DFT results

We ran DFT-HSE06 on rhombohedral KRhSeS (R3m) and found that its calculated smallest valence-to-conduction band separation at the same k-point is 2.21 eV and its calculated E_gap with SO coupling is 1.98 eV.

When orthorhombic C15H11NS (Cmc2_1) is calculated with DFT-HSE06, the calculated smallest valence-to-conduction band separation at the same k-point is 3.28 eV and the calculated E_gap with SO coupling is 3.28 eV.

When LiCuU2O2Se2 (P-4m2) is calculated with DFT-r2SCAN, the calculated smallest valence-to-conduction band separation at the same k-point is 0.85 eV and the calculated E_gap with SO coupling is 0.64 eV.

When monoclinic Sr2CeMnO6 (P2_1/c) is calculated with DFT-HSE06, the calculated smallest valence-to-conduction band separation at the same k-point is 3.77 eV.

We ran DFT-HSE06 on triclinic BiCu2VO6 (P-1) and found that its calculated smallest valence-to-conduction band separation at the same k-point is 3.46 eV and its calculated E_gap with SO coupling is 3.36 eV.

We ran DFT-HSE06 on monoclinic Rb2LaSmO4 (P2/m) (remark: 4f levels left out) and found that its calculated smallest valence-to-conduction band separation at the same k-point is 4.68 eV.

We ran DFT-HSE06 on monoclinic C3H5CdCl3N2 (C2/c) and found that its calculated smallest valence-to-conduction band separation at the same k-point is 5.33 eV and its calculated E_gap with SO coupling is 5.26 eV.

We ran DFT-HSE06 on NaNpSeS (R3m) and found that its calculated smallest valence-to-conduction band separation at the same k-point is 1.63 eV.

We ran DFT-r2SCAN on trigonal TlIrIO6 (P312) and found that its calculated smallest valence-to-conduction band separation at the same k-point is 0.49 eV.

We ran r²SCAN+rVV10 on trigonal CaScInCl6 (P-31c) and found that its calculated smallest valence-to-conduction band separation at the same k-point is 2.80 eV.

We ran DFT-HSE06 on triclinic Tl2RuCl2F4 (P-1) and found that its calculated smallest valence-to-conduction band separation at the same k-point is 1.79 eV.

We ran DFT-HSE06 on rhombohedral Th3PN3 (R-3) and found that its calculated smallest valence-to-conduction band separation at the same k-point is 1.25 eV, its calculated E_gap with SO coupling is 1.13 eV and its calculated minimum direct band gap with spin-orbit coupling is 1.22 eV.